{"compound": "rhombohedral Sb", "space_group": "R-3m", "system": "started as R-3m", "method": "r2SCAN+SOC", "remark": "doubtful", "near-Fermi-level density of states (DOS, window half-width ≈ 0.4 eV) [states/eV per atom]": 0.176}
{"compound": "NbMo2N3", "space_group": "P-6m2", "method": "LDA", "near-Fermi-level density of states (DOS, window half-width ≈ 0.4 eV) [states/eV per atom]": 0.436}